DFT results

Within PBEsol + transition-state theory with r²SCAN vibrations, Mo-Si divacancy in MoSi2 (I4/mmm) (remark: the same calculation in r2SCAN missed its lab check on diffusion in compounds; a lower path may exist; an unusually large prefactor, for which the harmonic approximation is untested) is found to have a log10 of the defect diffusivity in the basal plane in cm²/s at 300 °C of -32.9.

the silicon vacancy on the silicon-terminated (10-11) face of C40-type NbSi2 (top atoms shifted to the lowest form found in the cut's own cell) was studied in RPBE + transition-state theory with r²SCAN vibrations (remark: the same calculation in r2SCAN missed its lab check on pure metals' adatoms; its lowest form is 2 × Si vacancy plus Si adatom; a lower path may exist; this form of the face wouldn't be stable in equilibrium), where its lg D_defect (D in cm²/s, 300 °C, along [010]) equals -10.4, its log₁₀ δD (surface mass transport, cm³/s, 100 °C, along [010], stoichiometric) equals -28.5, its log₁₀ δD (surface mass transport, cm³/s, 300 °C, along [010], stoichiometric) equals -22.0 and its log₁₀ δD (surface mass transport, cm³/s, 400 °C, along [010], stoichiometric) equals -20.2.

Within RPBE + transition-state theory with r²SCAN vibrations, a native Al interstitial in tetragonal Re2Al (I4/mmm, tetragonal) (remark: the same calculation in r2SCAN missed its lab check on diffusion in compounds; a lower path may exist) is found to have a log10 of the defect diffusivity in the basal plane in cm²/s at 300 °C of -3.5.

Within RPBE + transition-state theory with r²SCAN vibrations, a single palladium atom adsorbed on the silicon-terminated (001) face of PdSi in the MnP structure (ideal cut, lowest-energy termination) (remark: the same calculation in r2SCAN missed its lab check on pure metals' adatoms; its lowest form is 2 × Si vacancy plus 2 × Si adatom plus Pd adatom; a lower path may exist; a lower form of the defect may exist; may depend on the cell's size; this ideal face wouldn't be stable in equilibrium) is found to have a log10 of the defect diffusivity perpendicular to [010] in cm²/s at 300 °C of -14.8.

the Si adatom on Ni/Si-terminated δ-Ni2Si(101) (ideal cut, lowest-energy termination) was studied in PBEsol + transition-state theory with r²SCAN vibrations (remark: the same calculation in r2SCAN missed its lab check on pure metals' adatoms; a lower path may exist), where its log10 of the defect diffusivity perpendicular to [010] in cm²/s at 300 °C equals -13.2, its log10 of the surface mass-transport diffusivity δD (cm³/s) at 100 °C across [010], stoichiometric crystal equals -31.0, its log10 of the surface mass-transport diffusivity δD (cm³/s) at 300 °C across [010], stoichiometric crystal equals -23.4 and its log10 of the surface mass-transport diffusivity δD (cm³/s) at 400 °C across [010], stoichiometric crystal equals -21.3.